Calculated properties

According to r2SCAN, HgMn(SCN)4 in No. 82 has a single-crystal elastic constant C16 of -0.4 GPa.
According to r2SCAN, Nb3Co4Ga2 in No. 164 has a shortest Co–Ga bond length of 2.52 Å and a shortest Nb–Co bond length of 2.53 Å.
According to r2SCAN, ScNi6Al6 in No. 71 has a single-crystal elastic constant C44 of 60.4 GPa, a single-crystal elastic constant C55 of 102 GPa and a single-crystal elastic constant C66 of 68.3 GPa.
At the r2SCAN level, ZrCu8In3 in No. 160 shows a L* of 85, an a* value of 0.00, a b* coordinate in CIELAB colour space of 5 and a CIE 1976 a,b chroma of 5.
According to r2SCAN, Ba3Ga8Sn3 in No. 12 has a V/N of 25.4 Å³ per atom.
At the r2SCAN level, Sc6Au2CO in No. 225 shows a N(EF) including spin-orbit coupling of 1.14 per eV per atom.
According to r2SCAN, Ti3Co2Ag in No. 123 has an average interband ε₂ between 800 and 2500 nm of 36.
At the r2SCAN+rVV10 level, Ba4PdSBr2 in No. 10 shows a shortest Ba–Pd bond length of 3.10 Å, a shortest Ba–S bond length of 3.15 Å and a shortest Ba–Br bond length of 3.42 Å.
According to r2SCAN, LiTbO2 in No. 62 has a Pugh's ductility index (B/G) of 2.03, a P-wave velocity VP of 5.67 km s⁻¹, a shear wave velocity of 3.09 km s⁻¹, a mean sound velocity vm of 3.45 km s⁻¹, a Debye temperature TD of 442 K and a theoretical minimum κL of 1.2 W/(m K).
According to r2SCAN+rVV10, La3SiSb in No. 65 has a calculated Eg of 0.00 eV.
According to r2SCAN, Ba3PuTi2O9 in P-3m1 has an energy above the convex hull of 19 meV per atom, a cohesive energy Ec of 6.32 eV atom⁻¹, a density of 7.06 g/cm^3 and a SOC-corrected formation energy of -3.381 eV atom⁻¹.
According to r2SCAN+rVV10, Rb2KCdCl5 in No. 71 has an average volume of rubidium atoms by Bader partitioning of 27.9 Å3, an average volume of potassium atoms by Bader partitioning of 25.1 Å3, an average volume of cadmium atoms by Bader partitioning of 15.1 Å3 and an average volume of chlorine atoms by Bader partitioning of 34.5 Å3.
According to r2SCAN+rVV10, Ba2Sc2Si2O in No. 139 has a magnitude of CQ(O) of 0.377 MHz and a position of the highest-frequency peak in the oxygen NQR spectrum of 0.113 MHz.
At the r2SCAN+rVV10 level, NiGeS3 in No. 38 shows a centre of gravity of the occupied S 3p states with respect to the top of the valence band of -3.45 eV.
According to r2SCAN, NaFeTiTe3 in No. 2 has an energy above the convex hull of 14 meV per atom, a cohesive energy Ec of 3.58 eV atom⁻¹, a density of 5.34 g/cm^3 and a SOC-corrected formation energy of -0.698 eV atom⁻¹.
According to r2SCAN+rVV10, Rb3LiU3S8 in R-3m has an effective mass of electrons of 4.50 m_e.
At the r2SCAN level, CaMgGa2Al in No. 119 shows a V/N of 20.9 Å³ per atom.
At the r2SCAN level, ErNiP in No. 194 shows a (ρλ)_max (worst transport axis) of 17.5 ×10⁻¹⁶ Ω m².
According to r2SCAN+rVV10, RbScPo2 in No. 166 has a shortest Sc–Po bond length of 3.04 Å and a shortest Rb–Po bond length of 3.66 Å.
At the r2SCAN+rVV10 level, Ba4PoSeI2 in No. 10 shows a calculated Eg of 0.00 eV.
At the r2SCAN level, Y3Rh2Sn3 in Cmcm shows an ε2 at 3 eV excluding the intraband (Drude) term of 11 and an ε2 at 5 eV excluding the intraband (Drude) term of 8.0.
According to r2SCAN, Ca2NiRh3Sn4 in P-4m2 has a magnitude of CQ(Ni) of 2.99 MHz and a position of the highest-frequency peak in the nickel NQR spectrum of 1.49 MHz.
According to r2SCAN, V3AsN in Cmcm has a free-carrier plasma frequency of 3.02 eV, a root-mean-square Fermi velocity of 2.68 ×10⁵ m/s, a ρλ of 15.0 ×10⁻¹⁶ Ω m², a minimum plasma frequency of 2.83 eV, a largest intraband plasma frequency of 3.15 eV and a ρλ product along the best axis of 13.9 ×10⁻¹⁶ Ω m².
At the r2SCAN+U+rVV10 level, NaTl3Fe2Cl8 in No. 5 shows a net spin moment of 0.00 μB/atom.
At the r2SCAN+rVV10 level, Cu2Au2Se7 in P-1 shows a ∂Eg/∂p of -52.2 meV/GPa, a calculated dE_g/d ln V of 0.99 eV, a calculated hydrostatic deformation potential of the lowest direct gap (dE/d ln V) of 2.35 eV and a bulk modulus of 18.9 GPa.
At the r2SCAN level, Ni5Pd12Pt in No. 12 shows a N(EF) including spin-orbit coupling of 0.78 per eV per atom.
According to r2SCAN+U, CrP2O7 in No. 14 has an average volume of chromium atoms by Bader partitioning of 6.7 Å3, an average volume of phosphorus atoms by Bader partitioning of 2.8 Å3 and an average volume of oxygen atoms by Bader partitioning of 15.2 Å3.
At the r2SCAN level, Ni5SnS in No. 123 shows a N(EF) including spin-orbit coupling of 0.64 per eV per atom.
At the r2SCAN+rVV10 level, C22H32N2O11 in No. 1 shows a single-crystal elastic constant C45 of 0.4 GPa, a single-crystal elastic constant C46 of -1.5 GPa and a single-crystal elastic constant C56 of -0.9 GPa.
At the r2SCAN level, La2Pt3CuSn4 in No. 115 shows an ε2 at 3 eV excluding the intraband (Drude) term of 9.6 and an ε2 at 5 eV excluding the intraband (Drude) term of 8.0.
At the r2SCAN+rVV10 level, ThTe in No. 221 shows an occupation n_6d per Th atom of 3.1, a mean energy of the filled thorium 6d states measured from the Fermi level of -2.64 eV, an occupation n_5f per Th atom of 0.4, a mean energy of the filled thorium 5f states measured from the Fermi level of -2.27 eV, an occupation n_5s per Te atom of 1.6 and a mean energy of the filled tellurium 5s states measured from the Fermi level of -12.35 eV.
At the r2SCAN level, Ti4ZnSi7 in No. 119 shows a V/N of 14.3 Å³ per atom.